First-principles data

Formula  Space group  Method  net magnetic moment μ [μ_B/atom]
Ti2AlGaO6  R3  GGA-PBE  0.20